Calculated properties

[r2SCAN+D3(BJ)] InSbTe3 (space group No. 62), sheet, 4 layers: average nearest-neighbor distance ⟨dNN⟩ = 2.806 Å, thickness between the outermost atoms = 27.63 Å, mean interlayer distance = 7.379 Å
[DFT (r2SCAN)] (10-10) La3Pd2CuIn3 surface (space group No. 189), 13.2 Å film: average nearest-neighbor distance ⟨dNN⟩ = 2.905 Å, height difference between the highest and lowest nuclei in the film = 11.82 Å, shortest nearest-neighbor distance = 2.768 Å
[DFT-PBEsol] (110) NbVFe2 surface (space group No. 123), 3.9 Å film (remark: doubtful): average nearest-neighbor distance ⟨dNN⟩ = 2.363 Å, height difference between the highest and lowest nuclei in the film = 2.199 Å, shortest nearest-neighbor distance = 2.303 Å
[DFT-PBEsol] Co2Al5 (space group R-3m), (11-20) surface, 6.9 Å film: average nearest-neighbor distance ⟨dNN⟩ = 2.490 Å, height difference between the highest and lowest nuclei in the film = 5.643 Å, shortest nearest-neighbor distance = 2.336 Å
[DFT (r2SCAN)] La2NiPtO6 (space group P21/c), (010) surface, 8.5 Å film: average nearest-neighbor distance ⟨dNN⟩ = 2.031 Å, height difference between the highest and lowest nuclei in the film = 7.781 Å, shortest nearest-neighbor distance = 1.831 Å
[DFT-PBEsol] (010) Mn2TiS4 surface (space group No. 8), 8.0 Å film (remark: doubtful): average nearest-neighbor distance ⟨dNN⟩ = 2.243 Å, height difference between the highest and lowest nuclei in the film = 7.544 Å, shortest nearest-neighbor distance = 2.131 Å
[DFT-PBEsol] (111) nickel surface, 10.0 Å film: average nearest-neighbor distance ⟨dNN⟩ = 2.431 Å, height difference between the highest and lowest nuclei in the film = 7.940 Å, shortest nearest-neighbor distance = 2.427 Å
[r2SCAN+rVV10] Sn5Ge3O8 (space group No. 25), sheet, 1 layer: average nearest-neighbor distance ⟨dNN⟩ = 2.109 Å, thickness between the outermost atoms = 7.053 Å, a-axis lattice constant = 5.205 Å, unit-cell parameter b = 5.212 Å
[hybrid DFT (HSE06)] (100) LiCaBi surface (space group No. 62), 11.5 Å film: average nearest-neighbor distance ⟨dNN⟩ = 2.895 Å, height difference between the highest and lowest nuclei in the film = 13.47 Å, shortest nearest-neighbor distance = 2.676 Å
[DFT-PBEsol] (11-20) LaFeSi2 surface (space group No. 166), 5.9 Å film (remark: doubtful): average nearest-neighbor distance ⟨dNN⟩ = 2.473 Å, height difference between the highest and lowest nuclei in the film = 3.944 Å, shortest nearest-neighbor distance = 2.275 Å
[DFT (r2SCAN)] (100) LaPtAuSi2 surface (space group No. 129), 8.6 Å film: average nearest-neighbor distance ⟨dNN⟩ = 2.605 Å, height difference between the highest and lowest nuclei in the film = 6.640 Å, shortest nearest-neighbor distance = 2.389 Å
[DFT (r2SCAN)] NbW3Mo (space group Fmm2), (010) surface, 4.5 Å film: average nearest-neighbor distance ⟨dNN⟩ = 2.578 Å, height difference between the highest and lowest nuclei in the film = 2.431 Å, shortest nearest-neighbor distance = 2.500 Å
[DFT (r2SCAN)] (101) Y3Ni2Zn surface (space group No. 123), 9.7 Å film: average nearest-neighbor distance ⟨dNN⟩ = 2.807 Å, height difference between the highest and lowest nuclei in the film = 8.535 Å, shortest nearest-neighbor distance = 2.654 Å
[hybrid DFT (HSE06)] (11-20) SnGe4Se4Te surface (space group No. 160), 4.0 Å film: average nearest-neighbor distance ⟨dNN⟩ = 2.600 Å, height difference between the highest and lowest nuclei in the film = 2.155 Å, shortest nearest-neighbor distance = 2.519 Å
[DFT (r2SCAN)] (10-10) MgScGa surface (space group No. 194), 12.3 Å film: average nearest-neighbor distance ⟨dNN⟩ = 2.804 Å, height difference between the highest and lowest nuclei in the film = 11.08 Å, shortest nearest-neighbor distance = 2.746 Å
[DFT (r2SCAN)] (101) Ni2AuSn surface (space group No. 139), 4.4 Å film: average nearest-neighbor distance ⟨dNN⟩ = 2.575 Å, height difference between the highest and lowest nuclei in the film = 2.716 Å, shortest nearest-neighbor distance = 2.527 Å